Computed values

## C₂HfSi (P3m1, trigonal), Al_Si (site 3 of 3), 1 out of 9
MS2 results
remark: doubtful: it includes the strain energy of another functional's geometry
substitutional energy: 1.02 eV

## AsGaIn₂Sb₂(010) surface (Imm2, orthorhombic), 13.3 Å thick layer
LDA results
remark: doubtful: it includes the strain energy of another functional's geometry
E_surf: 0.58 J m-2

## In2SeS (P3m1), sheet, 2 layers
PBE+D3(BJ) results
ionization potential: 5.79 eV

## YSc2In2N5 (I4mm), (110) surface, 7.0 Å film
revTPSS results
conduction band minimum below the vacuum level: 3.37 eV

## Ba2LaSbO6 (R-3), Mg substituting for La, 1 in 4
GGA-PBE results
remark: doubtful: it includes the strain energy of another functional's geometry
substitutional energy: 4.51 eV

## ordered Hf₀.₅Ti₀.₅Si₂ (F222, orthorhombic), Mo_Hf, 1 out of 6
r²SCAN results
density of electronic states g(E) within roughly 0.4 eV on either side of the Fermi level: 0.280 states/eV per atom

## cubic BN
PET-OMAD-S+D3(BJ) (machine-learned potential) results
longitudinal acoustic velocity (polycrystalline average): 15.26 km s⁻¹
isotropic aggregate VS: 9.808 km s⁻¹
elastic Debye temperature θD: 1786 K
lab value: longitudinal speed of sound = 16000 m/s (zinc blende, orientational average, inelastic X-ray scattering), transverse speed of sound = 11200 m/s, or 11.2 km/s (zinc blende, orientational average, inelastic X-ray scattering), Debye temperature = 1730 K (cubic, zinc blende)

## SSb₂SeTe (Pm, monoclinic), 2D sheet, number of layers: 2
PBE+D3(BJ) results
hole eff. mass (directional harmonic avg.): 1.287 m0

## BaTe, (110)-oriented slab, ~10 Å thick, outermost Ba replaced by Pb
GGA-PBEsol results
ionization potential: 5.32 eV

## CNTiV (R3m, rhombohedral), Va_N⁰, 28-atom supercell, elemental reference states
SevenNet-l3i5 (machine-learned potential) results
formation energy E_f: 1.25 eV

## TiNb2CN2 (P-3m1), (10-10) surface, 5.4 Å film
GGA-PBE results
mean nearest-neighbour distance: 1.992 Å
film thickness (nucleus to nucleus): 4.092 Å
minimum distance between any two atoms: 1.909 Å

## BiCuOTe(100) surface (P4/nmm, tetragonal), 6.1 Å thick layer
PET-OMat-S (machine-learned potential) results
E_surf: 0.37 J m-2